## low-density a-InGaZnO4 model with ρ = 5.53 g·cm⁻³, Zn atom (bonded to 4 O; to 3 O without the defect; 3.53 Å from the defect) at an O vacancy holding one H (charge +1; as H on metal; the missing O was bonded to 2 In, 1 Ga and 1 Zn; nearest metals Ga at 1.8 Å, In at 2.2 Å, In at 2.6 Å, Zn at 3.6 Å and Zn at 3.7 Å)
LAK on r²SCAN geometries results
remark: such values missed their lab check; a learned potential made the glass; includes a lasting rearrangement of the glass
⁶⁷Zn C_Q: -32.8 MHz

## non-crystalline In–Ga–Zn oxide with [In]:[Ga]:[Zn] = 1:3:6, Zn atom (bonded to 4 O; 3.50 Å from the defect) at an O vacancy (charge 0; the missing O was bonded to 1 In, 1 Ga and 1 Zn; nearest metals Ga at 1.7 Å, In at 1.8 Å, Zn at 2.5 Å, Zn at 3.3 Å and Zn at 3.5 Å)
HSE06 on r²SCAN geometries results
remark: such values missed their lab check; a learned potential made the glass
⁶⁷Zn C_Q: 23.1 MHz

## amorphous In-Zn oxide (In:Zn = 5:1), Zn atom (bonded to 4 O; 3.99 Å from the defect) at an O vacancy holding one H (charge -1; as H on metal; the missing O was bonded to 3 In; nearest metals In at 1.9 Å, In at 2.0 Å, In at 2.4 Å, In at 2.7 Å and Zn at 4.0 Å)
HSE06 on r²SCAN geometries results
remark: such values missed their lab check; a learned potential made the glass; the structure isn't a minimum in HSE06; it may ionize in a larger cell; metals trap two of the electrons, and in HSE06 such forms are almost never as stable as charge +1
⁶⁷Zn C_Q: -19.6 MHz

## a-Ga-Zn-O (cation ratio Ga:Zn = 1:2), Zn atom (bonded to 4 O; 3.38 Å from the defect) at interstitial H (charge -1; as a hydroxyl; nearest metals Ga at 2.3 Å, Zn at 2.3 Å, Zn at 2.4 Å, Zn at 2.6 Å and Zn at 2.7 Å)
HSE06 on r²SCAN geometries results
remark: such values missed their lab check; a learned potential made the glass; metals trap two of the electrons, and in HSE06 such forms are almost never as stable as charge +1; includes a lasting rearrangement of the glass
⁶⁷Zn C_Q: -20.5 MHz

## a-Ga-Zn-O (cation ratio Ga:Zn = 1:5), Zn atom (bonded to 4 O; 3.77 Å from the defect) at interstitial H (charge -1; as a hydroxyl; nearest metals Zn at 2.5 Å, Zn at 2.5 Å, Zn at 2.6 Å, Zn at 2.6 Å and Zn at 3.1 Å)
HSE06 on r²SCAN geometries results
remark: such values missed their lab check; a learned potential made the glass; metals trap two of the electrons, and in HSE06 such forms are almost never as stable as charge +1; includes a lasting rearrangement of the glass
⁶⁷Zn C_Q: 9.3 MHz

## a-In-Zn-O (cation ratio In:Zn = 1:3), Zn atom (bonded to 4 O; 2.81 Å from the defect) at an O vacancy holding one H (charge -1; as H on metal; the missing O was bonded to 1 In and 3 Zn; nearest metals Zn at 1.5 Å, Zn at 1.8 Å, In at 2.0 Å, Zn at 2.5 Å and Zn at 3.1 Å)
LAK on r²SCAN geometries results
remark: such values missed their lab check; a learned potential made the glass; it may ionize in a larger cell; metals trap two of the electrons, and in HSE06 such forms are almost never as stable as charge +1
⁶⁷Zn C_Q: 36.7 MHz

## a-In-Zn-O (cation ratio In:Zn = 1:5), Zn atom (bonded to 4 O; 3.07 Å from the defect) at an O vacancy holding one H (charge +1; as H on metal; the missing O was bonded to 1 In and 3 Zn; nearest metals Zn at 1.9 Å, Zn at 2.0 Å, In at 2.4 Å, Zn at 2.8 Å and Zn at 3.1 Å)
HSE06 on r²SCAN geometries results
remark: such values missed their lab check; a learned potential made the glass
⁶⁷Zn C_Q: 19.6 MHz

## non-crystalline In–Ga–Zn oxide with [In]:[Ga]:[Zn] = 1:1:2, Zn atom (bonded to 5 O; to 4 O without the defect; 2.65 Å from the defect) at interstitial H (charge +1; as a hydroxyl; nearest metals Zn at 2.5 Å, Zn at 2.6 Å, In at 2.7 Å, In at 2.8 Å and Ga at 2.9 Å)
HSE06 on r²SCAN geometries results
remark: such values missed their lab check; a learned potential made the glass; includes a lasting rearrangement of the glass
⁶⁷Zn C_Q: -31.9 MHz

## non-crystalline In–Ga–Zn oxide with [In]:[Ga]:[Zn] = 5:1:6, Zn atom (neighbours O at 1.95, 1.98 and 2.08 Å; H at 1.75 Å; nearest metal Zn at 2.80 Å; 1.75 Å from the defect) at interstitial H (charge -1; as H on metal; nearest metals Zn at 1.7 Å, Zn at 1.8 Å, Zn at 2.7 Å, Zn at 3.1 Å and Zn at 3.2 Å)
HSE06 on r²SCAN geometries results
remark: such values missed their lab check; a learned potential made the glass; usually not the lowest form at this charge
⁶⁷Zn C_Q: 29.3 MHz
electric field gradient asymmetry parameter: 0.41

## non-crystalline In–Ga–Zn oxide with [In]:[Ga]:[Zn] = 3:1:2, Zn atom (bonded to 4 O; to 5 O without the defect; 3.76 Å from the defect) at an O vacancy (charge 0; the missing O was bonded to 2 In, 1 Ga and 1 Zn; nearest metals Ga at 1.5 Å, In at 1.9 Å, Zn at 2.0 Å, In at 2.6 Å and Ga at 3.0 Å)
HSE06 on r²SCAN geometries results
remark: such values missed their lab check; a learned potential made the glass
⁶⁷Zn C_Q: 27.5 MHz

## non-crystalline In–Ga–Zn oxide with [In]:[Ga]:[Zn] = 2:1:2, Zn atom (neighbours O at 1.97, 2.01, 2.03 and 2.10 Å; H at 1.83 Å; nearest metal Zn at 2.85 Å; 1.83 Å from the defect) at interstitial H (charge -1; as H on metal; nearest metals Zn at 1.8 Å, In at 1.9 Å, Zn at 2.4 Å, In at 3.3 Å and Zn at 3.4 Å)
HSE06 on r²SCAN geometries results
remark: such values missed their lab check; a learned potential made the glass; usually not the lowest form at this charge
⁶⁷Zn C_Q: 15.8 MHz
electric field gradient asymmetry parameter: 0.59

## non-crystalline In–Ga–Zn oxide with [In]:[Ga]:[Zn] = 5:1:3, Zn atom (bonded to 4 O at 1.87 to 2.08 Å), defect-free, melt-quenched sample 2
HSE06 on r²SCAN geometries results
remark: such values missed their lab check; a learned potential made the glass
⁶⁷Zn C_Q: -24.0 MHz

## amorphous In-Ga-Zn oxide (In:Ga:Zn = 1:1:4), Zn atom (neighbours O at 1.94, 1.98 and 2.01 Å; H at 1.62 Å; nearest metal Zn at 2.88 Å; 1.62 Å from the defect) at an O vacancy holding one H (charge -1; as H on metal; the missing O was bonded to 1 In and 3 Zn; nearest metals Zn at 1.6 Å, Zn at 1.8 Å, In at 2.0 Å, Zn at 2.1 Å and Zn at 3.5 Å)
HSE06 on r²SCAN geometries results
remark: such values missed their lab check; a learned potential made the glass; it may ionize in a larger cell; metals trap two of the electrons, and in HSE06 such forms are almost never as stable as charge +1
⁶⁷Zn C_Q: 15.7 MHz
electric field gradient asymmetry parameter: 0.52